CsYSnCl6 [P312] by DFT-HSE06 (remark: doubtful) => harmonic average of the effective mass of holes over crystal directions 6.385 m_0
monoclinic ZrMgK2Se2S2 [#10] by MVS => harmonic average of the effective mass of holes over crystal directions 0.747 m_0
rhombohedral HgCd4S3Se2 [#160] by DFT-r2SCAN => harmonic average of the effective mass of holes over crystal directions 0.258 m_0
monoclinic MnCa2Br6 [#12], two-dimensional (2D) nanosheet, number of layers: 1 by DFT (LDA) => harmonic average of the effective mass of holes over crystal directions 1.219 m_0, highest spin moment of any atom 4.325 μ_B
Al4PAsSb2 [Amm2] by DFT-HSE06 => harmonic average of the effective mass of holes over crystal directions 0.238 m_0
orthorhombic ScLuS2Br2 [#25], two-dimensional (2D) nanosheet, number of layers: 1 by DFT-r2SCAN => harmonic average of the effective mass of holes over crystal directions 0.472 m_0
Li2BaSiSTe2Se [Cm] by DFT-HSE06 => harmonic average of the effective mass of holes over crystal directions 0.647 m_0
monoclinic NbMgCaN3 [#5] by DFT-HSE06 => harmonic average of the effective mass of holes over crystal directions 0.586 m_0
monoclinic ZrHf3S2Se6 [#6], two-dimensional (2D) nanosheet, N = 2 layers by TPSS => harmonic average of the effective mass of holes over crystal directions 0.193 m_0
rhombohedral SnGeO3 [#148], two-dimensional (2D) nanosheet, N = 2 layers by rVV10 => harmonic average of the effective mass of holes over crystal directions 2.418 m_0
monoclinic Ge3Si3N8 [#9] by DFT-PBEsol (remark: doubtful) => harmonic average of the effective mass of holes over crystal directions 1.288 m_0
perovskite cesium calcium hydride [#221] by DFT-HSE06 => harmonic average of the effective mass of holes over crystal directions 0.927 m_0, GH 20.13 GPa, E_VRH 47.39 GPa, C11 50.61 GPa, C12 11.40 GPa, C44 20.48 GPa
rhombohedral RbICl6 [#166] by DFT-r2SCAN => harmonic average of the effective mass of holes over crystal directions 0.654 m_0, optical transition energy (median) 4.400 eV
monoclinic Hg2Mg2SeTe3 [#6] by DFT-r2SCAN => harmonic average of the effective mass of holes over crystal directions 0.335 m_0, GH 13.59 GPa, E_VRH 36.66 GPa, Voigt-Reuss-Hill Poisson ratio ν_VRH 0.349, polycrystalline longitudinal sound velocity 3.190 km s⁻¹, transverse acoustic velocity vT in polycrystalline form 1.536 km s⁻¹
monoclinic GaAgSeSO8 [#8] by TASK (remark: doubtful) => harmonic average of the effective mass of holes over crystal directions 4.641 m_0
triclinic Sn2S3Se [#2] by PBEsol+D3(BJ) (remark: doubtful: differences from other cells or methods may come from unequal k-meshes, smearings or other settings) => harmonic average of the effective mass of holes over crystal directions 0.650 m_0
orthorhombic SnPtSe [#29] by DFT-r2SCAN => harmonic average of the effective mass of holes over crystal directions 0.396 m_0
tetragonal HgCuAgSiS4 [#82] by r2SCAN+D3(BJ)-ATM => harmonic average of the effective mass of holes over crystal directions 0.445 m_0
trigonal Nb4Pb2Sr2BaO15 [#156] by mBEEF (remark: doubtful) => harmonic average of the effective mass of holes over crystal directions 1.909 m_0
Bi2SeO6 [Ccce] by SCAN+rVV10 (remark: doubtful) => harmonic average of the effective mass of holes over crystal directions 1.632 m_0
monoclinic Bi2Sr2O2Te3 [#12] by r2SCAN+D4 (remark: doubtful) => harmonic average of the effective mass of holes over crystal directions 0.421 m_0
orthorhombic Cu2CaSiSe4 [#23] by DFT-r2SCAN => harmonic average of the effective mass of holes over crystal directions 0.327 m_0, maximum phonon frequency at Γ (simulation cell) 412.4 1/cm
tetragonal WZn2MgN4 [#121] by DFT (LDA) (remark: doubtful) => harmonic average of the effective mass of holes over crystal directions 0.869 m_0
trigonal Sn2MgCa2BaO8 [#147] by DFT-HSE06 (remark: doubtful) => harmonic average of the effective mass of holes over crystal directions 2.192 m_0
orthorhombic Ca3PClIBr [#47] by r2SCAN-L => harmonic average of the effective mass of holes over crystal directions 0.437 m_0
monoclinic PdP2S6 [#5], two-dimensional (2D) nanosheet, N = 2 layers by r2SCAN+D3(BJ) => harmonic average of the effective mass of holes over crystal directions 0.727 m_0
monoclinic Ga5AlIn2Te4S4 [#8] by r2SCAN+D3(BJ) (remark: doubtful: the gap is so narrow that the bands may be inverted) => harmonic average of the effective mass of holes over crystal directions 0.283 m_0
monoclinic Al2Se5 [#12], two-dimensional (2D) nanosheet, N = 4 layers by DFT (LDA) => harmonic average of the effective mass of holes over crystal directions 0.639 m_0
monoclinic tantala [#12] by GLLB-SC => harmonic average of the effective mass of holes over crystal directions 1.385 m_0
orthorhombic Au2RbCsO2 [#71] by DFT-r2SCAN (remark: doubtful) => harmonic average of the effective mass of holes over crystal directions 5.326 m_0
Hf4PdPtNi2Si4 [Pm] by DFT-HSE06 => harmonic average of the effective mass of holes over crystal directions 0.542 m_0, GH 81.63 GPa, E_VRH 210.0 GPa, alloy formation enthalpy from the R3m parent compounds Hf2PtNiSi2 and Hf2PdNiSi2 0.354 meV/atom, Voigt-Reuss-Hill Poisson ratio ν_VRH 0.287, polycrystalline longitudinal sound velocity 5.220 km s⁻¹
Tl2SeI4 [I4/mmm] by DFT-r2SCAN => harmonic average of the effective mass of holes over crystal directions 0.854 m_0